Computed values

HSE06 predicts that V_Ge in rutile germanium dioxide (charge -2, spin 1, about Ci symmetry, nucleus: O with 2 Ge at 1.77 to 1.78 Å, 2.77 Å from the atom with the most spin, mean of 2 alike) has a principal component of A(¹⁷O) with the smallest absolute value of -1.65 MHz, a ¹⁷O HFC principal value A_ii (second largest in magnitude) of -2.21 MHz, a ¹⁷O principal hyperfine coupling constant (largest in magnitude) of -6.90 MHz and an A_iso^core(¹⁷O) of 1.30 MHz. ωB97M-V/SMD//B3LYP-D4 with 12 explicit outer waters and a learned potential's vibrations gives the aqueous conversion of [SiO(C6H4O2)(OH)2]²⁻ (tetrahedral, singlet, ligand bound by 1 phenolic O) to [Si(C6H4O2)(OH)4]²⁻ (trigonal bipyramidal, singlet, ligand bound by 1 phenolic O) (balanced by liquid water; ligand, in any protonation state: catecholate) (remark: not checked against measurements; unsure by about 10 kJ/mol) a standard Gibbs energy change at 25 °C of 27.0 kJ mol⁻¹. ωB97M-V//r2SCAN+rVV10 predicts that an inhibitor layer of butanethiol (bound by BuSH → C4H9S* + H*, opening a bond of the surface) on amorphous Si₃N₄ bearing 4.3 fluorine atoms and 4.3 NH groups per square nanometer (surface cell area 1.16 nm²) (remark: r2SCAN+rVV10 missed its lab check on layers' densities and losses; one patch of a glass that a learned potential made; sensitive to the site; the slab has a lower form; this layer may not form) has a differential adsorption reaction energy per molecule, 0 → 0.9 molecules/nm² (negative = exothermic) of -1.66 eV, a differential adsorption reaction energy per molecule, 0.9 → 1.7 molecules/nm² (negative = exothermic) of -1.12 eV and a differential adsorption reaction energy per molecule, 1.7 → 2.6 molecules/nm² (negative = exothermic) of -0.31 eV. PBE0-D3(BJ) gives the gas-phase reaction In(nBu)Cl2 → InHCl2 + C4H8 (C4H8: 1-butene) (remark: not checked against measurements) a reaction enthalpy change, ΔH_rxn (298 K) of 121.3 kJ mol⁻¹ and a ΔS of reaction at T = 298 K and p = 1 bar of 159 J/(mol K). HSE06 on r2SCAN+rVV10 geometries gives tetragonal (P42/nmc) ZrO2 with Ce on 6.25% of the cation sites (stress-free, one quasi-random Zr30Ce2O64 cell) (remark: the same calculation in r2SCAN+rVV10 missed its lab check) an energy relative to the polar o-phase (Pca2_1) of 22.5 meV per formula unit. scalar-relativistic PBE0 gives the Sc–Cr pair (neutral atoms, isolated) (lowest state found, head-on (180° c.m. scattering), c.m. energies) (remark: not checked against measurements) a minimum internuclear distance at a collision energy of 1 eV of 1.714 angstrom, a minimum internuclear distance at a collision energy of 3 eV of 1.540 angstrom, a minimum internuclear distance at a collision energy of 10 eV of 1.348 angstrom, a minimum internuclear distance at a collision energy of 30 eV of 1.143 angstrom, a minimum internuclear distance at a collision energy of 100 eV of 0.901 angstrom and a minimum internuclear distance at a collision energy of 300 eV of 0.692 angstrom. r2SCAN+rVV10//rev-vdW-DF2 gives the cyclic adsorbate cyclo[CH₂CH₂CH₂CHCHCH] on a Mo(111) slab (remark: the same calculation in rev-vdW-DF2 missed its lab check) an energy of formation from CH₄(g) and H₂(g) of 4.38 eV. transition-state theory on r2SCAN+rVV10 gives the reaction [C4H10N]* + Ru(tmm)(CO)3 → [C4H10N]Ru(tmm)(CO)2* + CO (Ru(tmm)(CO)3 = tricarbonyl(trimethylenemethane)ruthenium) at a full inhibitor layer of butylamine (bound by BuNH2 → C4H10N* + ½ H2; 5.6 per nm²) on bare TiN(100) (1.78 nm² cell, gas at 10 Pa) (remark: not checked against measurements; from a constrained structure, not a true saddle; its electronic state is in doubt; with estimated vibrations) an Arrhenius E_a of the reaction from the adsorbed state at 250 °C of 3.58 eV, a lg(A/s⁻¹) for the forward reaction of the adsorbed reactant, T = 250 °C of 11.3 and a decadic logarithm of the rate coefficient in s⁻¹ for reaction out of the adsorbed state at 250 °C of -23.2. RPBE//rev-vdW-DF2 predicts that the reaction HCN* → CH* + N* on Al-terminated θ-CuAl2(001) (remark: not checked against measurements; the surface itself rearranges) has a Δ_rE for separately adsorbed species of -1.46 eV. HSE06 on r2SCAN geometries gives a Zn atom (bonded to 4 O; 2.64 Å from the defect) at interstitial H (charge -1; as a hydroxyl; nearest metals Zn at 2.6 Å, Zn at 2.7 Å, In at 2.7 Å, In at 2.9 Å and Zn at 3.4 Å) in amorphous InGaZnO₄ (remark: such values missed their lab check; a learned potential made the glass; it may ionize in a larger cell; metals trap two of the electrons, and in HSE06 such forms are almost never as stable as charge +1) a nuclear quadrupole coupling constant C_Q of ⁶⁷Zn of -20.3 MHz. PBEsol predicts that BaGaGe (P6₃/mmc) (r2SCAN-relaxed structure) has a resistivity–mean free path product for transport along a, constant-λ approximation of 20.4 ×10⁻¹⁶ Ω m², a product of bulk resistivity and electron mean free path for current along c, with constant mean free path of 27.9 ×10⁻¹⁶ Ω m² and a ratio λ/⟨σ⟩ of mean free path to direction-averaged conductivity (constant λ) of 22.4 ×10⁻¹⁶ Ω m². ωB97M-V/SMD//B3LYP-D4 predicts that the aqueous cleavage of the Si-N bond of Si(NHSiH3)F2-NHSiH3 (a cluster model of silicon nitride) by water (3 further explicit waters, in pure water, associative path) (remark: this method missed its lab check; the change with temperature is unreliable; ωB97M-V's Si-N barriers are far below those from measured etch rates) has a Gibbs free energy barrier at 80 °C (largest rise from the reactants or any preceding minimum) of 43.8 kJ mol⁻¹, a log₁₀(k_TST/s⁻¹) per bond (pure H₂O, 80 °C) of 6.4, a Gibbs free energy barrier at 160 °C (largest rise from the reactants or any preceding minimum) of 59.1 kJ mol⁻¹ and a log₁₀(k_TST/s⁻¹) per bond (pure H₂O, 160 °C) of 5.8.